* TiTaFeCo [F-43m], -3% biaxial strain in the (001) plane, other dimensions held: r2SCAN+SOC density of states within about 0.2 eV of the Fermi level 0.618 states/eV per atom, largest spin moment on one atom 1.255 μB, largest orbital moment on one atom, in size 0.051 μB
* Sr₂CoBiO₆ [I4/m]: PBEsol+SOC density of states within about 0.2 eV of the Fermi level 0.563 states/eV per atom, largest spin moment on one atom 0.977 μB, largest orbital moment on one atom, in size 0.143 μB
* NbSn2S3Te2Se [Cm]: rev-vdW-DF2 (remark: doubtful) density of states within about 0.2 eV of the Fermi level 0.376 states/eV per atom
* HfTi2SSe5 [P3m1]: rev-vdW-DF2 density of states within about 0.2 eV of the Fermi level 0.266 states/eV per atom
* Ru3Ir2Co5 [P3m1]: v2-sregTM density of states within about 0.2 eV of the Fermi level 1.008 states/eV per atom, spin polarisation near the Fermi level -10.85 %, largest spin moment on one atom 1.801 μB
* Cr₆InP [Pm-3], on the lattice of Cr6AlP: MS1 density of states within about 0.2 eV of the Fermi level 0.658 states/eV per atom
* HfCo₅ [F-43m]: HISS density of states within about 0.2 eV of the Fermi level 0.437 states/eV per atom, spin polarisation near the Fermi level -4.06 %, largest spin moment on one atom 1.966 μB
* ordered Ag₃Al₀.₅Ga₁.₅ [Cm]: DFT (r2SCAN) (remark: doubtful) density of states within about 0.2 eV of the Fermi level 0.319 states/eV per atom
* CoCuO₄ [Cmmm], on the lattice of IrCuO4: DFT-LDA density of states within about 0.2 eV of the Fermi level 0.846 states/eV per atom, spin polarisation near the Fermi level -20.94 %, largest spin moment on one atom 0.959 μB
* CaScAl₆ [P4/mmm]: WC density of states within about 0.2 eV of the Fermi level 0.355 states/eV per atom
* Cu₂CrSnSe₄ [I-42m]: DFT (PBEsol) density of states within about 0.2 eV of the Fermi level 0.474 states/eV per atom, spin polarisation near the Fermi level 40.71 %, largest spin moment on one atom 2.871 μB
* La₂PtP₂ [P6₃/mmc], on the lattice of La2PtAs2: DFT (PBEsol) density of states within about 0.2 eV of the Fermi level 0.203 states/eV per atom
* Nb₃CrAl₂C₂ [P3m1]: hybrid DFT (HSE06) density of states within about 0.2 eV of the Fermi level 0.303 states/eV per atom
* OsNi₄ [Immm]: vdW-DF2 (remark: doubtful: the average over energy may be far from the value at the Fermi level itself, and can even change the other way) density of states within about 0.2 eV of the Fermi level 1.429 states/eV per atom
* CoNiW₂P₄ [P-3m1], at 4.5 GPa: DFT (r2SCAN) density of states within about 0.2 eV of the Fermi level 0.301 states/eV per atom
* Ti2PtS6 [P-3m1]: vdW-DF3-opt1 density of states within about 0.2 eV of the Fermi level 0.182 states/eV per atom